DFT results

| Compound | Space group | Functional | Remark | Result |
|---|---|---|---|---|
| Ta2RhC | R-3m, #166 | r²SCAN | - | main component V_zz of the EFG tensor at C 0.14 ×10²¹ V/m²; C quadrupolar asymmetry parameter η_Q 0.00 |
| W2Mn2Fe2GaAl | P-4m2, #115 | r²SCAN | - | magnetization M 0.00 μB/atom |
| Al2GeO | I-42d, #122 | r²SCAN | elastically unstable | elastic stiffness constant C11 71.6 GPa; elastic stiffness constant C12 136 GPa; elastic stiffness constant C13 75.1 GPa; elastic stiffness constant C33 180 GPa; elastic stiffness constant C44 39.3 GPa; elastic stiffness constant C66 53.4 GPa |
| Ti6PdSb2 | P-62m, #189 | r²SCAN | - | N(E_F) 0.78 per eV per atom |
| Rb2MoSe4 | Pnma | r2SCAN+SOC | - | r²SCAN bandgap including SOC 1.13 eV |
| C15H8ClNO2 | P-1, #2 | r2SCAN+rVV10 | - | mean atomic volume 10.0 Å^3/atom |
| LiTlSn2I6 | R3, #146 | r2SCAN+rVV10 | - | main component V_zz of the EFG tensor at Li 0.00 ×10²¹ V/m²; main component V_zz of the EFG tensor at Tl 1.42 ×10²¹ V/m²; Tl quadrupolar asymmetry parameter η_Q 0.00 |
| CaH2P2O7 | C2/c, #15 | r²SCAN | - | dE_g/dP 71.7 meV/GPa; calculated derivative of the band gap with respect to ln V -3.39 eV; calculated derivative of the smallest direct gap with respect to ln V -3.19 eV; hydrostatic bulk modulus 47.3 GPa |
| Ba3AlSn3 | C2/m, #12 | r²SCAN | - | elastic shear modulus 19.4 GPa; E-modulus 48.1 GPa; Poisson's coefficient ν 0.24; calculated density 5.24 g cm⁻³; hydrostatic bulk modulus 30.3 GPa; universal elastic anisotropy index 0.48 |
| CaPdPt2 | R-3m, #166 | r²SCAN | - | worst-axis ρ_0λ 51.4 ×10⁻¹⁶ Ω m² |
| ScPd2Sb | I4/mmm, #139 | HSE06 | - | calculated band gap with SOC 0.00 eV |
| TaRhPt4 | C2/m, #12 | r²SCAN | - | N(E_F) 0.78 per eV per atom |
| Fr2TmAgCl6 | Fm-3m, #225 | r2SCAN+rVV10 | - | main component V_zz of the EFG tensor at Fr 0.00 ×10²¹ V/m²; main component V_zz of the EFG tensor at Ag 0.00 ×10²¹ V/m²; main component V_zz of the EFG tensor at Tm 0.00 ×10²¹ V/m²; main component V_zz of the EFG tensor at Cl 6.19 ×10²¹ V/m²; Cl quadrupolar asymmetry parameter η_Q 0.00; Cl NQCC (absolute value) 12.2 MHz |
| Pb4Te3I2 | C2/m, #12 | r2SCAN+rVV10 | - | per-atom electron population of the occupied Pb(6s) states 2.0; lead 6s band centre (filled states only, valence band top at zero) -7.55 eV; per-atom electron population of the occupied Pb(6p) states 1.7; per-atom electron population of the occupied Te(5s) states 1.8; tellurium 5s band centre (filled states only, valence band top at zero) -10.55 eV; per-atom electron population of the occupied Te(5p) states 4.4 |
| Ca2PdSi3 | P6/mmm | r²SCAN | - | mean Bader charge on calcium atoms 1.42 e; mean Bader charge on palladium atoms -1.15 e; mean Bader charge on silicon atoms -0.56 e |
| La6SiSb2Se3 | C2/m, #12 | r2SCAN+rVV10 | - | Im ε_inter at ħω = 3 eV 7.9; Im ε_inter at ħω = 5 eV 7.9 |